Calculated properties

formula & symmetry & case & method & remark & result \\
\hline
rhombohedral Ba3 O12 Sr1 W2 Zn2 & R3m & Li_Zn defect, 3a (0, 0, 0.63) & r²SCAN with HSE06 band edges & - & unpaired electrons (charge +2) 1; unpaired electrons (charge +1) 0.00; unpaired electrons (charge -1) 0.00 \\
Li4UO5 & I4/m & U vacancy & r²SCAN with HSE06 band edges & - & unpaired electrons (charge -5) 1; unpaired electrons (charge -6) 0.00 \\
CaIn2P2 & P63/mmc & N on P's site & r²SCAN with HSE06 band edges & - & unpaired electrons (charge 0) 0.00; unpaired electrons (charge -1) 1; unpaired electrons (charge -2) 0.00 \\
LaY3O6 & C2 & O vacancy, site 4c at 0.11 0.4 0.7 & r²SCAN with HSE06 band edges & further charges may be stable & unpaired electrons (charge +2) 0.00; unpaired electrons (charge +1) 1; unpaired electrons (charge 0) 0.00 \\
monoclinic As3 Be2 Ge2 P1 & C2 & v_As defect, 2a (0, 0.77, 0) & r²SCAN with HSE06 band edges & - & unpaired electrons (charge +1) 0.00; unpaired electrons (charge 0) 1; unpaired electrons (charge -1) 0.00 \\
BaZrO3 & R-3c & La on Ba's site & r²SCAN with HSE06 band edges & further charges may be stable & unpaired electrons (charge +1) 0.00; unpaired electrons (charge 0) 1 \\
hexagonal Ag1 La3 Se7 Si1 & P63 & v_Ag defect & r²SCAN with HSE06 band edges & - & unpaired electrons (charge 0) 1; unpaired electrons (charge -1) 0.00 \\
rhombohedral Ge1 Mg1 Te2 & R-3m & magnesium-site vanadium & r²SCAN+rVV10 with HSE06 band edges & - & unpaired electrons (charge +1) 2; unpaired electrons (charge 0) 3 \\
tetragonal Ga2 Se4 Zn1 & P-42m & Mg_Ga defect & r²SCAN with HSE06 band edges & further charges may be stable & unpaired electrons (charge 0) 1; unpaired electrons (charge -1) 0.00 \\
2H-SnS2 & - & Sn_i defect & r²SCAN+rVV10 with HSE06 band edges & further charges may be stable & unpaired electrons (charge +4) 0.00; unpaired electrons (charge +3) 1; unpaired electrons (charge +2) 0.00; unpaired electrons (charge 0) 0.00 \\
α-GeSe & - & N_Se defect & r²SCAN+rVV10 with HSE06 band edges & - & unpaired electrons (charge 0) 1; unpaired electrons (charge -1) 0.00 \\
Te2SeO7 & Pmn21 & C on O's site, site 2a at 0 0.66 0.56 & r²SCAN+rVV10 with HSE06 band edges & further charges may be stable & unpaired electrons (charge +2) 0.00; unpaired electrons (charge 0) 0.00; unpaired electrons (charge -1) 1; unpaired electrons (charge -2) 0.00 \\